Computed values

Task: estimate the MACE-MPA-0 (machine-learned potential) result for Fe$_{7}$Co$_{5}$Ni$_{2}$ (P2/m).
Answer: ΔE$_{f}$ -0.02 eV/atom

Q: What does SCAN give for Ba$_{2}$ZrSnO$_{6}$ (P4/mmm) (remark: doubtful: it includes the strain energy of another functional's geometry)?
A: The ΔE$_{f}$ is -3.08 eV/atom.

Q: What does SevenNet-l3i5 (machine-learned potential) give for Li$_{2}$NbSbO$_{6}$ (R3)?
A: The ΔE$_{f}$ is -2.04 eV/atom.

Q: What does vdW-DF-cx give for CdZnSSe (P3m1)?
A: The ΔE$_{f}$ is -0.67 eV/atom.

Task: estimate the PBE+U result for Li2ZnV2O7 (P-421m).
Answer: ΔE$_{f}$ -2.27 eV/atom

Task: estimate the revTPSS result for LuScInN$_{3}$ (Imm2) (remark: doubtful: it includes the strain energy of another functional's geometry).
Answer: ΔE$_{f}$ -1.24 eV/atom

Task: estimate the SevenNet-l3i5+D3(BJ) (machine-learned potential) result for K$_{2}$Na$_{2}$GeSe$_{4}$ (Fddd).
Answer: ΔE$_{f}$ -0.96 eV/atom

Q: What does GGA-PBEsol give for ScMnSi (P-62m) (spins ferromagnetic)?
A: The ΔE$_{f}$ is -0.66 eV/atom.

Q: What does GGA-PBE give for Cr$_{2}$CN (R$\bar{3}$m) (moments aligned ferromagnetically)?
A: The ΔE$_{f}$ is -0.12 eV/atom.

Q: What does rev-vdW-DF2 give for CdZnO$_{2}$ (P4/mmm)?
A: The ΔE$_{f}$ is -1.08 eV/atom.

Q: What does GGA-PBEsol give for LiPd7 (Fm-3m)?
A: The ΔE$_{f}$ is -0.15 eV/atom.

Q: What does r²SCAN give for SnGeTe$_{2}$ (P4/mmm)?
A: The ΔE$_{f}$ is -0.10 eV/atom.

Task: estimate the vdW-DF-C09 result for Sr$_{2}$HfSnO$_{6}$ (P4/mmm).
Answer: ΔE$_{f}$ -3.15 eV/atom

Q: What does vdW-DF-C09 give for L10 iron palladium (moments aligned ferromagnetically) (remark: doubtful: it includes the strain energy of another functional's geometry)?
A: The ΔE$_{f}$ is -0.02 eV/atom.

Q: What does GGA-PBE give for Mn$_{2}$FeCoNi$_{12}$ (I4/mmm) (remark: doubtful: it includes the strain energy of another functional's geometry)?
A: The ΔE$_{f}$ is -0.07 eV/atom.

Task: estimate the LDA result for TiSi$_{2}$O$_{6}$ (C222).
Answer: ΔE$_{f}$ -3.17 eV/atom